{"formula": "CaRuSn", "case": "(100)-oriented slab, thickness: approx. 9 Å, indexing: ordered cell, substitution: Y for outermost Ca", "xc": "r2SCAN", "work function [eV]": 3.86}